formula  space group  method  mean free path of conduction electrons at 300 K with the r2SCAN meta-GGA [nm]
Al1 C3 Nb4  P6₃/mmc, No. 194  phonons alone in r2SCAN, at 300 K  5.6
Cu8 Pd1  I4/mmm, No. 139  phonons alone in r2SCAN, at 300 K  40.6
Ga9 Rh2 Sc3  Immm, No. 71  phonons alone in r2SCAN, at 300 K  7.0
Ca1 Ir1 Si3  I4mm, No. 107  phonons alone in r2SCAN, at 300 K  5.2
B4 Ho2 Ir5  Fmmm, No. 69  phonons alone in r2SCAN, at 300 K  5.3
Au2 Ca5  C2/c, No. 15  phonons alone in r2SCAN, at 300 K  6.3
Ge6 Ho4 Rh7  Im3̄m, No. 229  phonons alone in r2SCAN, at 300 K  5.0
Ni1 P2 Sm2  P6₃/mmc, No. 194  phonons alone in r2SCAN, at 300 K  8.5
Ge1 In4 La3  I4/mcm, No. 140  phonons alone in r2SCAN, at 300 K  2.3
Ga2 La1 Mg3  C2/m, No. 12  phonons alone in r2SCAN, at 300 K  7.7
Ta4C3  R3m  phonons alone in r2SCAN, at 300 K  8.0
Cu2 Ga3 Y3  Cmcm, No. 63  phonons alone in r2SCAN, at 300 K  4.2
Mo3Al2Si4  C222  phonons alone in r2SCAN, at 300 K  5.2
RbZnSn3  Cmcm  phonons alone in r2SCAN, at 300 K  9.7
Al2 C1 Ta3  P4₁32, No. 213  phonons alone in r2SCAN, at 300 K  5.4
Ca1 Pr2 Si2  P4/mbm, No. 127  phonons alone in r2SCAN, at 300 K  7.2